Simulation summary

With DFT-r2SCAN, we obtain for La2CuScO6 (P21/c) an incompressibility of 161 GPa.

Calculations on Cu4Fe7Si3 (Cmmm) with DFT-r2SCAN yield an incompressibility of 183 GPa.